Computed values

The reaction Mo(C6H6)2 → Mo(C6H6)* + C6H6* at a full inhibitor layer of butanethiol (bound by BuSH → C4H9* + S* + ½ H2; 2.7 per nm²) on bare W(110) (1.48 nm² cell, gas at 10 Pa) was studied in transition-state theory on r²SCAN+rVV10 (remark: not checked against measurements; a by-product's leaving isn't counted; a spectator ligand has slipped on or left its metal; a structure isn't fully relaxed; from a constrained structure, not a true saddle; the inhibitors move aside, over an unknown barrier; with estimated vibrations), where its log10 of net reaction events per site per second at 150 °C, disregarding competing reactions equals -14.9, its log10 of net reaction events per site per second at 250 °C, disregarding competing reactions equals -12.4 and its log10 of net reaction events per site per second at 350 °C, disregarding competing reactions equals -10.6.

Within r²SCAN+rVV10, a free-standing (101) film of 4 cation layers cut from tetragonal (P42/nmc) ZrO2 (indexed on a 3.6 × 3.6 × 5.2 Å cell, bare) (remark: not checked against measurements) is found to have an ECoN in cation layer 1 from the surface (mean of both sides) of 6.0 and an ECoN in cation layer 2 from the surface (mean of both sides) of 7.0.

Within r²SCAN+rVV10, the reaction IMe → C5H8N2* (in which its C bonds to the surface's N; IMe = 1,3-dimethylimidazol-2-ylidene) on TiN(100) (clean surface) (1.16 nm² cell) is found to have an atoms-in-molecules (AIM) charge of the reacting C atom at the transition state of 0.40 e.

The reaction GeH4(g) + Cl* → GeH3* + HCl(g) (exchange with a surface group; the two bonds swap partners) at a surface Si atom on (2×1) phase of Cl-covered Si(001) (2.36 nm² cell) was studied in rev-vdW-DF2//r²SCAN+rVV10 (remark: not checked against measurements; includes a rearrangement after desorption), where its energetic span of the reaction path, desorption included (largest rise from any state to a later one) equals 1.72 eV.

Within DFT-r2SCAN, one nitrogen atom introduced into the amorphous WN structure (in one cell, at the highest saddle of the easiest endless path, with nearby atoms W 1.95, W 2.01, W 2.08, N 2.16, W 2.26 Å away) (remark: a learned potential made the glass) is found to have an atoms-in-molecules (AIM) net charge on the N atom of -1.39 e, an approx. partial volume V_N of 1.4 Å³ and a greatest distance moved by a host atom (one of the nitrogen atoms) of 1.61 angstrom.

the BCC Mo(110)/FCC Cu(111) contact with 7.8 × 10¹⁴ atoms/cm² of interfacial carbon (listed from the bottom up, matched at 11:14 surface cells, strained by up to 1.7%, each crystal's close-packed rows turned from the last one's by 4°) was studied in LAK + Landauer transport (remark: the same calculation in r2SCAN missed its lab check on sharp joins of pure metals; an idealized interface; a lower structure may exist), where its specific resistance equals 1.25 fΩ m², its mean reflection coefficient for electrons arriving from the bottom Mo layer equals 57.8 %, its mean electron reflectivity seen from the upper Cu equals 58.4 % and its Landauer–Büttiker conductance per unit area equals 0.4647 ×10¹⁵ S/m².

The reaction Ca-O + H2O → Ca-OH + H-O of one molecule with one Ca-O bond in CaMgSi<sub>2</sub>O<sub>6</sub> in non-crystalline form (at one 2.27 Å bond picked as typical, with the attacked Ca bonded to 6 O, and the leaving O to 1 Si and 2 Ca at angles of 117° and 135° to the bond, with the molecule beside it, before it reacts) was studied in r²SCAN+rVV10 (remark: a learned potential made the glass; other bonds change too), where its r(Ca_attacked–O_leaving) equals 2.32 angstrom, its interatomic distance from the attacked Ca center to the O of the reacting molecule equals 3.18 angstrom, its O(molecule)–H(transferred) distance equals 1.00 angstrom and its distance between the leaving-group oxygen and the transferring hydrogen equals 1.58 angstrom.

SiO on the (111) surface of molybdenum was studied in optB88-vdW//rev-vdW-DF2 (remark: the same calculation in rev-vdW-DF2 missed its lab check), where its energy of adsorption (negative = exothermic) equals -3.96 eV and its energy of formation from H<sub>2</sub>O(g), SiH<sub>4</sub>(g) and H<sub>2</sub>(g) equals -2.73 eV.

Within rev-vdW-DF2, CN on S's site in free-standing monolayer 2H-WS2 is found to have a stable charge state at midgap Fermi level of 0.00 e.

the reaction BO* → B* + O* on Rh(111) was studied in RPBE//rev-vdW-DF2 (remark: not checked against measurements), where its reaction energy for separately adsorbed reactants and products equals 1.36 eV.

Within HSE06 on r²SCAN geometries, an O atom (bonded to 1 In and 3 Zn; 3.14 Å from the defect) at an O vacancy holding one H (charge +1; as H on metal; the missing O was bonded to 1 In and 3 Zn; nearest metals Zn at 1.9 Å, Zn at 1.9 Å, Zn at 1.9 Å, In at 2.4 Å and Zn at 3.4 Å) in non-crystalline In–Ga–Zn oxide with [In]:[Ga]:[Zn] = 1:1:4 (remark: such values missed their lab check; a learned potential made the glass) is found to have a C_Q (e²qQ/h) of ¹⁷O of 2.27 MHz.

Within rev-vdW-DF2, Ta(CH<sub>3</sub>)_ads + H_ads -> Ta_ads + CH<sub>4</sub>_ads on Al<sub>3</sub>Ta(110) (Al-terminated) (remark: this method missed its lab check; the saddle is only one stage's, and another may be higher; a lower minimum lies just before the saddle; DFT didn't follow the whole path) is found to have a reaction barrier referenced to the separately adsorbed reactants of 0.47 eV.

an Al(CH<sub>3</sub>)<sub>3</sub> adsorbate on Al-terminated RuAl(100) bearing 16.7 F atoms nm⁻² (1.07 nm² cell) was studied in optB88-vdW//rev-vdW-DF2 (remark: the same calculation in rev-vdW-DF2 missed its lab check on clean surfaces; the surface itself rearranges; an adsorbed state may be short-lived), where its energy of adsorption (negative = exothermic) equals -0.60 eV.

Within DFT (LDA), wurtzite AlN co-doped with In (12.5% of cation sites) and La (12.5% of cation sites) (stress-free, one quasi-random Al36In6La6N48 cell, single domain) (remark: not checked against measurements) is found to have a stress-form piezoelectric constant (e33) of 1.67 C/m², a stress-form piezoelectric constant (e31) of -0.68 C/m², a stress-form piezoelectric constant (e15) of -0.58 C/m² and a clamped-film piezoelectric coefficient e<sub>31</sub>,f of -1.32 C/m².

Within transition-state theory on rev-vdW-DF2//r²SCAN+rVV10, the ligand transfer F* + Si(CH3)4 → CH3* + SiF(CH3)3, which hands CH3 to a top Zr atom (originally bonded to 6 F) on β-ZrF4(100) (1.54 nm² cell) (remark: r2SCAN+rVV10 missed its lab check on barriers; a lower path may exist) is found to have a log10 k (k in s⁻¹) at 150 °C, starting from the adsorbed state of -6.1, a log10 k (k in s⁻¹) at 250 °C, starting from the adsorbed state of -2.7 and a log10 k (k in s⁻¹) at 350 °C, starting from the adsorbed state of -0.5.

F<sub>N</sub>–F<sub>i</sub> in alpha-gallium mononitride (charge +1, atom: Ga with 3 N at 1.90 to 1.91 Å and 1 F at 1.93 Å, 1.9 Å from the defect) was studied in DFT-r2SCAN, where its Ga Bader charge q (ground state) equals 1.66 e and its Δq<sub>Bader</sub>(Ga) relative to the pristine bulk equals 0.05 e.